Ag2O3 (space group Fdd2) (-2% biaxial strain in the (100) plane) was studied in HSE06, where its maximum first-shell Ag–neighbour separation r_max equals 2.040 Å and its out-of-plane strain normal to (100) equals 1.266 %.